[PBEsol + non-self-consistent spin-orbit coupling on rescaled r2SCAN geometries] Au (Fm-3m), unsupported (111) film with a thickness of 1.19 nm, made, 5 atomic layers, with 6.8 Cl atoms/nm² adsorbed in an ordered layer on the top face, 300 K, current along [10-1] (remark: not checked against measurements; the adsorbed atoms are so close that they probably repel and overlap): ballistic conductance per width (Fermi level shifted by -0.2 eV) = 9.80 G₀/nm, ballistic conductance per width (Fermi level shifted by -0.1 eV) = 10.3 G₀/nm, ballistic conductance per width (Fermi level shifted by +0.1 eV) = 10.1 G₀/nm, ballistic conductance per width (Fermi level shifted by +0.2 eV) = 10.1 G₀/nm
[r2SCAN] RuSi (Pm-3m), unsupported (110) film with a thickness of 1.44 nm, made, 7 atomic layers, 300 K, current along [001] (remark: not checked against measurements): ballistic conductance per width (Fermi level shifted by -0.2 eV) = 12.8 G₀/nm, ballistic conductance per width (Fermi level shifted by -0.1 eV) = 13.0 G₀/nm, ballistic conductance per width (Fermi level shifted by +0.1 eV) = 12.2 G₀/nm, ballistic conductance per width (Fermi level shifted by +0.2 eV) = 11.7 G₀/nm
[PBEsol on rescaled r2SCAN geometries] Mo (Im-3m), unsupported (110) film with a thickness of 4.91 nm, made, 22 atomic layers, 300 K, current along [001] (remark: not checked against measurements): ballistic conductance per width = 81.3 G₀/nm, ballistic conductance per cross-sectional area = 1.29 ×10¹⁵ S/m², ratio to the bulk's ballistic conductance per area = 0.986, ratio to the bulk's conductivity (at the same constant relaxation time) = 0.908
[r2SCAN] SiTa2 (I4/mcm), unsupported (110) film with a thickness of 0.73 nm, made, 7 atomic layers, both faces Ta-terminated and cut 0.75 Å above the next Si layer, 300 K, current along [001] (remark: not checked against measurements): ballistic conductance per width (Fermi level shifted by -0.2 eV) = 5.25 G₀/nm, ballistic conductance per width (Fermi level shifted by -0.1 eV) = 5.23 G₀/nm, ballistic conductance per width (Fermi level shifted by +0.1 eV) = 6.28 G₀/nm, ballistic conductance per width (Fermi level shifted by +0.2 eV) = 5.80 G₀/nm
[PBEsol on rescaled r2SCAN geometries] CoSi (P2_13), unsupported (111) film with a thickness of 1.77 nm, made, 28 atomic layers, unlike faces with the top one Co-terminated and cut 0.71 Å above the next Si layer, 300 K, current along [10-1] (remark: not checked against measurements; functionals differ widely on its moments): ballistic conductance per width (Fermi level shifted by -0.2 eV) = 4.61 G₀/nm, ballistic conductance per width (Fermi level shifted by -0.1 eV) = 3.66 G₀/nm, ballistic conductance per width (Fermi level shifted by +0.1 eV) = 3.04 G₀/nm, ballistic conductance per width (Fermi level shifted by +0.2 eV) = 3.32 G₀/nm
[RPBE on rescaled r2SCAN geometries] NiSi (Pnma), unsupported (010) film with a thickness of 1.17 nm, made, 7 atomic layers, with 3.5 Cl atoms/nm² adsorbed in an ordered layer on the top face, 300 K, current along [001] (remark: not checked against measurements): ballistic conductance per width (Fermi level shifted by -0.2 eV) = 5.82 G₀/nm, ballistic conductance per width (Fermi level shifted by -0.1 eV) = 5.89 G₀/nm, ballistic conductance per width (Fermi level shifted by +0.1 eV) = 6.08 G₀/nm, ballistic conductance per width (Fermi level shifted by +0.2 eV) = 5.37 G₀/nm
[PBEsol on rescaled r2SCAN geometries] CuAl2 (I4/mcm), free-standing 3.11 nm thick (110) film, 29 atomic layers, both faces Al-terminated and cut 1.35 Å above the next Al layer, with 4.9 N atoms/nm² adsorbed in an ordered layer on the top face, 300 K, current along [1-1-1] (remark: not checked against measurements): ballistic conductance per width = 24.0 G₀/nm, ballistic conductance per cross-sectional area = 0.596 ×10¹⁵ S/m², ratio to the bulk's ballistic conductance per area = 0.606, ratio to the bulk's conductivity (at the same constant relaxation time) = 0.413, ratio to the clean film's ballistic conductance (along the same crystal direction) = 0.728
[r2SCAN] Al3Os2 (I4/mmm), unsupported (001) film with a thickness of 1.42 nm, made, 10 atomic layers, both faces Al-terminated and cut 1.26 Å above the next Os layer, 300 K, current along [010] (remark: not checked against measurements): ballistic conductance per width = 9.37 G₀/nm, ballistic conductance per cross-sectional area = 0.513 ×10¹⁵ S/m², ratio to the bulk's ballistic conductance per area = 0.960, ratio to the bulk's conductivity (at the same constant relaxation time) = 1.08
[RPBE on rescaled r2SCAN geometries] Al3Pd2 (P-3m1), unsupported (10-10) film with a thickness of 1.9 nm, made, 16 atomic layers, both faces Al-terminated, 300 K, current along [1-210] (remark: not checked against measurements): ballistic conductance per width (Fermi level shifted by -0.2 eV) = 12.0 G₀/nm, ballistic conductance per width (Fermi level shifted by -0.1 eV) = 11.7 G₀/nm, ballistic conductance per width (Fermi level shifted by +0.1 eV) = 11.7 G₀/nm, ballistic conductance per width (Fermi level shifted by +0.2 eV) = 13.8 G₀/nm
[PBEsol on rescaled r2SCAN geometries] NbP (I4_1md), unsupported (112) film with a thickness of 1.09 nm, made, 10 atomic layers, unlike faces with the top one Nb-terminated, with 3.4 O atoms/nm² adsorbed in an ordered layer on the top face, 300 K, current along [11-1] (remark: not checked against measurements): ballistic conductance per width (Fermi level shifted by -0.2 eV) = 1.75 G₀/nm, ballistic conductance per width (Fermi level shifted by -0.1 eV) = 2.30 G₀/nm, ballistic conductance per width (Fermi level shifted by +0.1 eV) = 2.14 G₀/nm, ballistic conductance per width (Fermi level shifted by +0.2 eV) = 2.81 G₀/nm
[RPBE on rescaled r2SCAN geometries] HfSi2 (Cmcm), unsupported (010) film with a thickness of 2.43 nm, made, 16 atomic layers, both faces Si-terminated and cut 2.10 Å above the next Hf layer, 300 K, current along [100] (remark: not checked against measurements): ballistic conductance per width (Fermi level shifted by -0.2 eV) = 14.4 G₀/nm, ballistic conductance per width (Fermi level shifted by -0.1 eV) = 14.0 G₀/nm, ballistic conductance per width (Fermi level shifted by +0.1 eV) = 12.8 G₀/nm, ballistic conductance per width (Fermi level shifted by +0.2 eV) = 13.3 G₀/nm
[PBEsol + non-self-consistent spin-orbit coupling on rescaled r2SCAN geometries] Os (P6_3/mmc), unsupported (0001) film with a thickness of 1.08 nm, made, 5 atomic layers, with 7.7 Cl atoms/nm² adsorbed in an ordered layer on the top face, 300 K, current along [1-100] (remark: not checked against measurements; the adsorbed atoms are so close that they probably repel and overlap): ballistic conductance per width (Fermi level shifted by -0.2 eV) = 15.5 G₀/nm, ballistic conductance per width (Fermi level shifted by -0.1 eV) = 15.7 G₀/nm, ballistic conductance per width (Fermi level shifted by +0.1 eV) = 16.8 G₀/nm, ballistic conductance per width (Fermi level shifted by +0.2 eV) = 17.6 G₀/nm
[PBEsol on rescaled r2SCAN geometries] PtSi (Pnma), free-standing 1.45 nm thick (010) film, 8 atomic layers, 300 K, current along [001] (remark: not checked against measurements): ballistic conductance per width (Fermi level shifted by -0.2 eV) = 5.43 G₀/nm, ballistic conductance per width (Fermi level shifted by -0.1 eV) = 5.80 G₀/nm, ballistic conductance per width (Fermi level shifted by +0.1 eV) = 6.07 G₀/nm, ballistic conductance per width (Fermi level shifted by +0.2 eV) = 5.85 G₀/nm
[RPBE on rescaled r2SCAN geometries] NZr (Fm-3m), unsupported (100) film with a thickness of 2.29 nm, made, 10 atomic layers, 300 K, current along [011] (remark: not checked against measurements): ballistic conductance per width = 30.8 G₀/nm, ballistic conductance per cross-sectional area = 1.03 ×10¹⁵ S/m², ratio to the bulk's ballistic conductance per area = 0.929, ratio to the bulk's conductivity (at the same constant relaxation time) = 0.839
[PBEsol + non-self-consistent spin-orbit coupling on rescaled r2SCAN geometries] Al3Ru2 (I4/mmm), unsupported (001) film with a thickness of 2.14 nm, made, 15 atomic layers, both faces Al-terminated and cut 1.26 Å above the next Ru layer, 300 K, current along [010] (remark: not checked against measurements): ballistic conductance per width = 13.4 G₀/nm, ballistic conductance per cross-sectional area = 0.487 ×10¹⁵ S/m², ratio to the bulk's ballistic conductance per area = 0.992, ratio to the bulk's conductivity (at the same constant relaxation time) = 1.06
[RPBE on rescaled r2SCAN geometries] CTa (Fm-3m), unsupported (111) film with a thickness of 1.93 nm, made, 15 atomic layers, both faces Ta-terminated, 300 K, current along [10-1] (remark: not checked against measurements): ballistic conductance per width (Fermi level shifted by -0.2 eV) = 13.9 G₀/nm, ballistic conductance per width (Fermi level shifted by -0.1 eV) = 14.9 G₀/nm, ballistic conductance per width (Fermi level shifted by +0.1 eV) = 12.5 G₀/nm, ballistic conductance per width (Fermi level shifted by +0.2 eV) = 13.2 G₀/nm
[PBEsol + non-self-consistent spin-orbit coupling on rescaled r2SCAN geometries] W (Im-3m), unsupported (110) film with a thickness of 1.12 nm, made, 5 atomic layers, with 7 F atoms/nm² adsorbed in an ordered layer on the top face, 300 K, current along [001] (remark: not checked against measurements): ballistic conductance per width (Fermi level shifted by -0.2 eV) = 12.8 G₀/nm, ballistic conductance per width (Fermi level shifted by -0.1 eV) = 12.7 G₀/nm, ballistic conductance per width (Fermi level shifted by +0.1 eV) = 13.8 G₀/nm, ballistic conductance per width (Fermi level shifted by +0.2 eV) = 15.0 G₀/nm
[PBEsol on rescaled r2SCAN geometries] Al3Ni2 (P-3m1), unsupported (10-10) film with a thickness of 1.8 nm, made, 16 atomic layers, both faces Al-terminated, 300 K, current along [0001] (remark: not checked against measurements): ballistic conductance per width = 8.36 G₀/nm, ballistic conductance per cross-sectional area = 0.360 ×10¹⁵ S/m², ratio to the bulk's ballistic conductance per area = 0.778, ratio to the bulk's conductivity (at the same constant relaxation time) = 0.640
[r2SCAN] Mo3Si (Pm-3n), unsupported (100) film with a thickness of 0.92 nm, made, 7 atomic layers, both faces Mo/Si-terminated, 300 K, current along the less conductive in-plane <100> axis (remark: not checked against measurements): ballistic conductance per width (Fermi level shifted by -0.2 eV) = 7.53 G₀/nm, ballistic conductance per width (Fermi level shifted by -0.1 eV) = 8.19 G₀/nm, ballistic conductance per width (Fermi level shifted by +0.1 eV) = 8.73 G₀/nm, ballistic conductance per width (Fermi level shifted by +0.2 eV) = 8.34 G₀/nm
[r2SCAN] NW2 (I4_1/amd), unsupported (101) film with a thickness of 0.75 nm, made, 12 atomic layers, both faces W-terminated and cut 0.94 Å above the next N/W layer, 300 K, current along [010] (remark: not checked against measurements; magnetic here, unlike the bulk, perhaps spuriously; functionals differ widely on its moments; another spin state competes): ballistic conductance per width (Fermi level shifted by -0.2 eV) = 4.42 G₀/nm, ballistic conductance per width (Fermi level shifted by -0.1 eV) = 4.80 G₀/nm, ballistic conductance per width (Fermi level shifted by +0.1 eV) = 4.47 G₀/nm, ballistic conductance per width (Fermi level shifted by +0.2 eV) = 4.30 G₀/nm
[r2SCAN] Al3Hf (I4/mmm), unsupported (112) film with a thickness of 1.88 nm, made, D022 structure, 8 atomic layers, 300 K, current along [1-10] (remark: not checked against measurements): ballistic conductance per width (Fermi level shifted by -0.2 eV) = 7.68 G₀/nm, ballistic conductance per width (Fermi level shifted by -0.1 eV) = 7.28 G₀/nm, ballistic conductance per width (Fermi level shifted by +0.1 eV) = 7.25 G₀/nm, ballistic conductance per width (Fermi level shifted by +0.2 eV) = 6.72 G₀/nm
[PBEsol on rescaled r2SCAN geometries] AlSc (Pm-3m), unsupported (110) film with a thickness of 0.95 nm, made, 4 atomic layers, 300 K, current along [001] (remark: not checked against measurements): ballistic conductance per width = 5.27 G₀/nm, ballistic conductance per cross-sectional area = 0.431 ×10¹⁵ S/m², ratio to the bulk's ballistic conductance per area = 1.16, ratio to the bulk's conductivity (at the same constant relaxation time) = 0.920
[PBEsol on rescaled r2SCAN geometries] PTa (I4_1md), unsupported (100) film with a thickness of 1.83 nm, made, 11 atomic layers, 300 K, current along [001] (remark: not checked against measurements; functionals differ widely on its moments): ballistic conductance per width (Fermi level shifted by -0.2 eV) = 2.16 G₀/nm, ballistic conductance per width (Fermi level shifted by -0.1 eV) = 2.00 G₀/nm, ballistic conductance per width (Fermi level shifted by +0.1 eV) = 1.88 G₀/nm, ballistic conductance per width (Fermi level shifted by +0.2 eV) = 3.26 G₀/nm
[r2SCAN] OsAl (Pm-3m), free-standing 0.64 nm thick (110) film, 3 atomic layers, 300 K, current along [1-10] (remark: not checked against measurements): ballistic conductance per width = 8.51 G₀/nm, ballistic conductance per cross-sectional area = 1.04 ×10¹⁵ S/m², ratio to the bulk's ballistic conductance per area = 0.763, ratio to the bulk's conductivity (at the same constant relaxation time) = 0.567